isolated neutral C–Xe diatomic system, lowest electronic state found, the interaction energy over the bare nuclei's repulsion
functional: scalar-relativistic r2SCAN
remark: not checked against measurements
Coulomb screening factor for atoms 0.15 Å apart: 0.340
Coulomb screening factor for atoms 0.2 Å apart: 0.263
Coulomb screening factor for atoms 0.25 Å apart: 0.204
Coulomb screening factor for atoms 0.3 Å apart: 0.161
Coulomb screening factor for atoms 0.35 Å apart: 0.131
Coulomb screening factor for atoms 0.4 Å apart: 0.109

fluorine-passivated β-Ga2O3(010) with 11.6 fluorine atoms per nm², ligand transfer F* + BCl3 → Cl* + BFCl2, which hands Cl to a top Ga atom (originally bonded to 3 F and 2 O; already with 2 Cl in place of as many F), 1.37 nm² cell
functional: r2SCAN+rVV10
remark: the ligand ends on another atom; the surface is metastable, as it has a lower form
ZPVE correction to ΔE_rxn (separated products relative to separated reactants): 0.02 eV

aniline adsorbed on amorphous SiO2 with 2.1 OSiMe3 and 2.1 OH per nm², coverage 0.69 per nm², intact
functional: r2SCAN+rVV10
remark: distant slab atoms move, so it may depend on the cell's size; one small patch, and a learned potential made the glass; the surface is metastable, as it has a lower form
d_min(H···N) for O-H···N hydrogen bonds donated by the surface: 1.73 angstrom
largest change in C-N bond length on adsorption: 0.020 angstrom
largest change in N-H bond length on adsorption: 0.010 angstrom

CoSi2(111) (bare, Si-Co-Si termination), C atom (in C8H21N2Si; bonded to N and 3 C; C-N 1.48 Å, C-C 1.52 to 1.53 Å) of reacted SiH2(NHtBu)2 (split into C8H21N2Si (on Co and Si) and H (on Co and Si)), coverage 0.91 per nm²
functional: r2SCAN ΔSCF on r2SCAN+rVV10 geometries
remark: its lab check passed, but had no case like this; other products may be lower; the hole is probably overscreened in this small cell; a charge-transfer final state, so the main line may lie higher
binding energy E_b of the carbon 1s level with respect to the Fermi energy after calibration to one experimental line: 286.11 eV

diamond-cubic Ge, substitutional Rh dopant, net spin 0 μB at charge +1 and 1 μB at charge 0
functional: HSE06 hybrid DFT
remark: the carrier changes its orbital on the way; from an extrapolated curve; such barriers missed their lab check, and real ones can be far lower
classical electron capture barrier at charge +1 from the configuration coordinate diagram: 0.33 eV
classical hole trapping barrier from configuration-coordinate potential energy curves, defect charge 0 before capture: 0.04 eV

GaAuMg [No. 189], r2SCAN structure
functional: HSE06 + Boltzmann transport with a constant mean free path
remark: not checked against measurements
orbital magnetoresistance with the field perpendicular to the current (three-axis average, field × mean free path = 100 T nm): 2.5 %
orbital magnetoresistance with the field perpendicular to the current (three-axis average, field × mean free path = 1000 T nm): 53 %
longitudinal orbital magnetoresistance Δρ/ρ at Bℓ = 100 T nm, averaged over three axes: 1.2 %
longitudinal orbital magnetoresistance Δρ/ρ at Bℓ = 1000 T nm, averaged over three axes: 18 %

*SiCl3F → *SiCl3 + *F on Mo3Si(110) (Si-terminated)
functional: r2SCAN+rVV10//rev-vdW-DF2
remark: the same calculation in rev-vdW-DF2 missed its lab check; DFT didn't follow the whole path
reaction barrier measured from the adsorbed reactant: 0.48 eV
energy of the activated complex relative to the reactant in the gas phase: 0.03 eV

hydrogen-passivated Si(100)-2×1 surface with a single H on every dimer atom, Si atom (in C6H15O3Si; bonded to 3 O, and to Si of the surface) of the adsorbed product of the step Si-H* + Si(OEt)4 → Si-Si(OEt)3* + EtOH, coverage 0.85 per nm²
functional: r2SCAN+rVV10
remark: the product may have lower forms
minimum Si–O bond length: 1.63 angstrom
maximum Si–O bond length: 1.64 angstrom
Si–Si bond length to the surface: 2.35 angstrom
Δz above the uppermost heavy atom of the adsorbate-free surface: 2.2 angstrom

4H-SiC, Li atom occupying a C lattice site, 4H polytype, quasi-cubic (k) C site, charge -1, Li relaxed off the site, like an interstitial beside a vacancy, no free-carrier scattering, 1e20 defects/cm³, averaged over directions
functional: HSE06 (partly with r2SCAN force constants) + T-matrix and Boltzmann transport
remark: the same calculation in r2SCAN missed its lab check on dopants that give free carriers; the defect's scattering is probably a little low; from a small supercell, whose images affect the defect strongly
κ_lat at 300 K with the defect modeled as a pure force-constant perturbation: 209 W/m-K

tetragonal Hf0.5Zr0.5O2 (P42/nmc) with cation sites 12.5% occupied by W and 6.25% vacant as charge compensation, stress-free, one quasi-random Zr14Hf12W4O64 cell
functional: HSE06 on r2SCAN+rVV10 geometries
remark: the same calculation in r2SCAN+rVV10 missed its lab check; the polar phase is strongly distorted; the tetragonal cell is distorted, and is tetragonal only on average
energy above the polar orthorhombic phase (Pca2_1): 12.4 meV per formula unit

amorphous TiO2 with 4.1 OH per nm², tetrakis(dimethylamido)hafnium adsorbed on a full inhibitor layer of acetylacetone (enol) (bound by Hacac + OH* → C5H7O2* + H2O; 2.0 per nm²), less one molecule per cell,, 1.46 nm² cell
functional: transition-state theory on optB88-vdW//r2SCAN+rVV10
remark: not checked against measurements; one patch of a glass that a learned potential made; with estimated vibrations
Arrhenius activation energy E_a,des for desorption of the intact molecule, T = 250 °C: 1.84 eV
log10[k_des,mol (s⁻¹)] at 150 °C: 2.0
log10[k_des,mol (s⁻¹)] at 250 °C: 6.2
log10[k_des,mol (s⁻¹)] at 350 °C: 9.1

gas-phase dissociative ionization e⁻ + Sb(SiMe3)2 → Sb(SiMe3) + SiMe3⁺ + 2 e⁻
functional: ωB97M-V//ωB97X-D3(BJ)
remark: not checked against measurements
0 K thermochemical limit for the reaction: 8.63 eV